Task: estimate the r2SCAN+rVV10 result for a free-standing Hf0.5Zr0.5O2 slab (parent phase: monoclinic P21/c, orientation: (-111), cation layers: 5) (Hf and Zr in alternate planes, 1×2 cell, bare) (remark: not checked against measurements).
Answer: surface energy σ (mean of both faces) 1.43 J m⁻², energy with respect to the bulk monoclinic (P21/c) phase 392.0 meV per cation and absolute vacuum-level difference between the two surfaces 0.00 eV

Task: estimate the LDA on r2SCAN+rVV10 geometries result for a free-standing (010)-oriented film of polar orthorhombic HfO2 (Pmn21, 8 cation layers thick) (indexed on a 3.4 × 5.1 × 3.8 Å cell, bare) (remark: not checked against measurements; it may have no barrier to the lower form; only metastable).
Answer: surface energy σ (mean of both faces) 1.24 J m⁻², energy with respect to the bulk monoclinic (P21/c) phase 349.8 meV per cation and absolute vacuum-level difference between the two surfaces 0.00 eV

Q: What does HSE06 on r2SCAN+rVV10 geometries give for a free-standing (001) film of 6 cation layers cut from tetragonal (P42/nmc) ZrO2 (indexed on a 3.6 × 3.6 × 5.2 Å cell, at +3% biaxial strain, bare, held to its symmetry) (remark: not checked against measurements; keeps its phase only while its symmetry is held)?
A: The surface energy σ (mean of both faces, relative to the equally strained crystal) is 1.26 J m⁻², the formation energy from unstrained monoclinic (P21/c) bulk is 573.6 meV per cation and the absolute vacuum-level difference between the two surfaces is 0.00 eV.